Simulation summary

## the reaction CoCl2* → CoCl* + Cl* on Co/Si-terminated CoSi(100) precovered with 5.1 I per nm², 1.17 nm² cell
rev-vdW-DF2 results
remark: this method puts whole depositions too far uphill; the layer rearranges into a higher form than its reference, and a lower one may exist; the search may have missed a lower arrangement of the layer
reaction energy (each species adsorbed separately): 0.00 eV

## amorphous Ga-Zn oxide (Ga:Zn = 5:1), O atom (bonded to 2 Ga and 1 Zn; 3.69 Å from the defect) at an O vacancy holding two H (charge +2; as one H on metal and a hydroxyl; the missing O was bonded to 3 Ga; nearest metals Ga at 1.8 Å, Ga at 1.8 Å, Ga at 2.5 Å, Ga at 3.3 Å and Ga at 3.4 Å)
HSE06 on r2SCAN geometries results
remark: such values missed their lab check; a learned potential made the glass
quadrupole coupling C_Q of ¹⁷O: 5.43 MHz

## metathesis reaction WH2Cl3 + SiH4 → WH3Cl2 + SiH3Cl in the gas phase
PBE0-D3(BJ)//ωB97X-D3(BJ) results
remark: not checked against measurements; a structure keeps a stray imaginary mode; strong spin-orbit coupling is left out
activation enthalpy at 298 K (from separated reactants, doublet path): 45.0 kJ/mol

## adlayer of cod on Al/Cu-terminated η2-CuAl(001) (axes b < c < a), 1.23 nm² cell, cod: 1,5-cyclooctadiene
rev-vdW-DF2 results
remark: a forced packing, past saturation
work function (4.1 per nm²): 4.25 eV
mean Bader charge per adsorbate (4.1 per nm²): -1.08 e

## amorphous In-Ga-Zn oxide (In:Ga:Zn = 3:2:1), Zn atom (neighbours O at 1.92, 2.00, 2.01 and 2.05 Å; nearest metal Ga at 2.99 Å; 2.05 Å from the defect) at an O vacancy with one H 3.4 Å away (charge 0; as H on metal; the missing O was bonded to 1 Ga and 3 Zn; the metals nearest to the vacant site are Zn at 1.7 Å, Ga at 1.8 Å, Zn at 2.0 Å, In at 3.2 Å and Ga at 3.5 Å)
DFT (r2SCAN) results
remark: a learned potential made the glass; this form is never the stable one in HSE06
net s spin on the atom (in its PAW sphere): -0.002 electrons
net p spin on the atom (in its PAW sphere): -0.001 electrons
net d spin on the atom (in its PAW sphere): 0.006 electrons

## AlClI adsorbed on the (10-11) facet of Ni2Al3 with Al as the terminating layer
RPBE//rev-vdW-DF2 results
remark: the same calculation in rev-vdW-DF2 missed its lab check
formation energy (against Al(s), HCl(g), HI(g) and H2(g)): -3.00 eV

## adsorbed Rh monomer at a type-B step (triangular microfacet) on Pt(111)
RPBE results
remark: the same calculation in r2SCAN+rVV10 missed its lab check on metal adatoms; the program warned about an electronic state; functionals disagree on its spin
adsorption energy at the step's foot, from the free atom (negative if bound): -4.097 eV

## hydroxylated (101) face of α-cristobalite (SiO2) bearing 4.9 Q³ silanols per nm², etch step (*O)SiF3 + H2O(g) + H2O(g) → *OH + H2O(g) + SiF3(OH)(g) (H2O breaking the last Si-O back bond, with a second H2O as the proton's relay; once the site has reacted with 2 HF), 1.63 nm² cell
HSE06-D3(BJ)//r2SCAN+rVV10 with a ωB97M-V cluster correction results
remark: not checked against measurements
co-adsorption energy of both molecules before reaction (negative if bound): -1.43 eV
reaction energy (from the separated reactants to the separated products): 0.21 eV
reaction energy (from the separated reactants to the adsorbed products, before desorption): -0.93 eV
desorption energy of both gaseous products: 1.14 eV

## NiSi2 (#225), interstitial Cu
PBEsol on r2SCAN geometries results
remark: not checked against measurements
solution energy (against bulk Cu): 2.06 eV

## Ge(111) with a single hydrogen atom chemisorbed on each first-layer germanium atom, etch step (*Ge)2Ge(OH)2 + H2O(g) + H2O(g) → (*Ge)Ge(OH)3 + *GeH + H2O(g) (H2O breaking the Ge-Ge back bond, with a second H2O as the proton's relay; once the site has reacted with 1 H2O), 1.25 nm² cell
HSE06-D3(BJ)//r2SCAN+rVV10 with a ωB97M-V cluster correction results
remark: not checked against measurements
co-adsorption energy of both molecules before reaction (negative if bound): -0.93 eV
reaction energy (from the separated reactants to the separated products): 0.25 eV
reaction energy (from the separated reactants to the adsorbed products, before desorption): -0.16 eV
desorption energy of the gaseous product: 0.41 eV

## SnF4(001), ligand transfer F* + Ga(CH3)3 → CH3* + GaF(CH3)2, which hands CH3 to a top Sn atom (originally bonded to 6 F), 1.65 nm² cell
RPBE//r2SCAN+rVV10 results
remark: r2SCAN+rVV10 missed its lab check on barriers
transition-state energy (relative to the separated reactants): 1.15 eV
reverse barrier (from the adsorbed products): 2.49 eV

## cleavage of the Ta–O bond by aqueous HF2⁻ in the TaO(OH)2-OTaO(OH)2 cluster model of Ta2O5, 3 further explicit waters, etchant at 1 mol/L, a path on which the metal first binds the new group
PBE0-D3(BJ)/SMD//B3LYP-D4 results
remark: this method missed its lab check; includes the metal's uptake of water; the metal may hold too few waters; forms with a further bridge, which can be much lower, were left out
Gibbs energy of the reactant complex relative to the separated reactants (25 °C): -57.8 kJ/mol
Gibbs energy of the first transition state relative to the separated reactants (Ta-F forms and H transfer, 25 °C): -28.0 kJ/mol
Gibbs energy of the second transition state relative to the separated reactants (H transfer, 25 °C): -69.3 kJ/mol
Gibbs energy of the second intermediate relative to the separated reactants (with the bond whole and a new group other than water on the metal, 25 °C): -93.7 kJ/mol
Gibbs energy of the third transition state relative to the separated reactants (Ta-F forms, 25 °C): -73.4 kJ/mol

## a Si dangling bond (backed by three C) near the interface of SiO2 on 4H-SiC(1-100), 0.2 Å into the 4H-SiC from interface 1, total charge 0, reaction: Si• + H2O → Si-OH + H
r2SCAN+rVV10 results
remark: one path at one site in one model; the products have a lower arrangement; not checked against measurements
energy of the final state relative to the neutral dangling bond alone and H2O in the gas: -0.18 eV

## hydroxylated monoclinic ZrO2(-111) surface (4.5 bridging OH/nm²), surface O atom (bonded to Zr, and to Ta of the adsorbate; 0.3 Å above the adsorbate-free surface's top heavy atom) beside the adsorbed product of the step O-H* + TaCl5 → O-TaCl4* + HCl, coverage 0.75 per nm²
r2SCAN+rVV10 results
remark: the product may have lower forms
bond length O-Zr: 2.22 Å
bond length O-Ta (to the adsorbate): 1.80 Å

## otherwise clean GaN(11-20), reaction Cl* + H* → HCl(g) (recombinative desorption) at two bonded surface atoms (Ga-Cl and N-H), 1.14 nm² cell
r2SCAN+rVV10 results
remark: this method missed its lab check on barriers; other bonds change too; the saddle covers only part of the step
activation barrier: 2.02 eV
reverse barrier (from an intermediate): 2.03 eV
overall barrier (largest rise from any state to a later one, desorption included): 2.44 eV

## monoclinic Ga2O3, pair made of a Mg substitutional on Ga and a Zn substitutional on Ga, in its lowest form at each charge
hybrid DFT (HSE06) results
remark: the supercell may bias an open shell's anisotropy; not checked against measurements
change in formation energy at a hydrostatic volume change of -1.5% (charge -1, Fermi level at the valence band top): 116 meV
change in formation energy at a hydrostatic volume change of +1.5% (charge -1, Fermi level at the valence band top): -119 meV
change in formation energy at -2% biaxial strain in the (001) plane (charge -1, Fermi level at the valence band top): 229 meV
change in formation energy at +2% biaxial strain in the (001) plane (charge -1, Fermi level at the valence band top): -416 meV
change in formation energy at -1% strain under uniaxial stress along [100] (charge -1, Fermi level at the valence band top): 49 meV
change in formation energy at +1% strain under uniaxial stress along [100] (charge -1, Fermi level at the valence band top): -55 meV

## one Al atom adsorbed on the Cu(110) slab with an applied equibiaxial tensile strain of 3%
transition-state theory on PBEsol with r2SCAN+rVV10's prefactor results
remark: not checked against measurements; the adatom is metastable, as it's lower once it enters or rearranges the surface; only a scale, as the barrier is under 3 kT
rate per path of hopping in the easiest direction (400 °C): 1.7e+11 s⁻¹

## amorphous 2:1:1 indium-gallium-zinc oxide, In atom (bonded to 5 O; to 6 O without the defect; 2.66 Å from the defect) at an O vacancy holding two H (charge +2; as one H on metal and a hydroxyl; the missing O was bonded to 1 In, 2 Ga and 1 Zn; nearest metals Ga at 1.7 Å, Zn at 2.0 Å, In at 2.2 Å, Ga at 2.9 Å and In at 3.8 Å)
DFT (r2SCAN) results
remark: not checked against measurements; a learned potential made the glass; without the cell's charged background, about 0.2 eV higher per unit of positive charge; with the core hole its sign may differ
initial-state In 1s binding-energy shift (relative to its element's mean in the defect-free film): 0.33 eV
initial-state In 1s binding-energy shift (relative to the same atom without the defect): 0.10 eV

## six-coordinate site of α-AlF3(01-12), reaction Al* + 3 F* + 3 HI(g) → Al vacancy + AlI3(g) + 3 HF(g) at a top Al atom (originally bonded to 6 F), 1.92 nm² cell
r2SCAN+rVV10 results
remark: this method missed its lab check on which materials etch
overall reaction energy per atom removed: 6.72 eV

## aqueous cleavage of the B-O bond of [B(OH)F2-OSiH3]⁻ (a cluster model of borosilicate glass) by HF with H3O⁺, 3 further explicit waters, etchant at 1 mol/L, its parts already together, dissociative path
ωB97M-V/SMD//B3LYP-D4 results
remark: this method missed its lab check; the change with temperature is unreliable
log10 of the Eyring rate per bond in s⁻¹ (80 °C, 1 mol/L of preassociated etchant): 5.4

## layered hexagonal (held flat) AlN with C on 2.08% of the anion sites and O on 2.08% of the anion sites, stress-free, Al48CN46O cell
r2SCAN+rVV10 results
volume per cation site: 19.45 Å³
c/a ratio: 1.264

## hydroxylated α-Al2O3(0001) surface with 15.3 nm⁻² of bridging OH, reaction O-AlMeCl* + H2O2 → O-AlCl(OMe)* + H2O (oxidant's insertion; following O-H* + AlMe2Cl → O-AlMeCl* + CH4; the grafted Al is bonded to one O and two OH of the surface), 1.37 nm² cell
transition-state theory on rev-vdW-DF2//r2SCAN+rVV10 results
remark: not checked against measurements; a structure isn't fully relaxed
log10 of the rate constant of crossing the barrier in s⁻¹ (from the adsorbed state, 400 °C): 9.8

## AlN, pair made of a Li substitutional on Al and a Ti substitutional on Al, charge 0, spin 1/2, about Cs symmetry, nucleus: Ti with 4 N at 1.84 to 1.93 Å, part of the defect, 4.97 Å from the atom with the most spin
hybrid DFT (HSE06) results
net spin on the atom (in its Voronoi cell): 0.002 electrons
net d spin on the atom (in its PAW sphere): 0.002 electrons

## rutile (TiO2), Co substitutional on Ti, charge -1, spin 2, about D2h symmetry, nucleus: O with 3 Ti at 1.94 to 1.99 Å, 4.5 Å from the atom with the most spin, mean of 2 alike
DD-PBE0 on HSE06 geometries results
remark: the ground state is unsure
isotropic ¹⁷O hyperfine coupling a: -0.42 MHz
axial ¹⁷O hyperfine coupling b (A∥ = a + 2b): -0.23 MHz
net spin on the atom (in its Voronoi cell): 0.005 electrons